First-principles data

Q: What does HSE06 on r2SCAN geometries give for an In atom (neighbours O at 2.04, 2.13, 2.13, 2.16, 2.28 and 2.65 Å; nearest metal Ga at 2.93 Å; 6.49 Å from the defect) at an O vacancy holding one H (charge 0; as H on metal; the missing O was bonded to 3 In and 1 Zn; nearest metals Zn at 1.8 Å, In at 2.2 Å, In at 2.4 Å, In at 2.6 Å and Zn at 3.0 Å) in amorphous InGaZnO4 (remark: not checked against measurements; a learned potential made the glass; it may ionize in a larger cell; this method's Ga and In couplings were 30 to 70% too small in two measured radicals; the isotropic part lacks core polarization; this form is never the stable one in HSE06)?
A: The isotropic hyperfine interaction with the indium-115 nucleus is 59.3 MHz, the principal hyperfine parameter A_ii of ¹¹⁵In (smallest in magnitude) is 58.1 MHz, the principal ¹¹⁵In hyperfine coupling constant of intermediate magnitude is 58.3 MHz and the principal value of A(¹¹⁵In) with the largest magnitude is 61.5 MHz.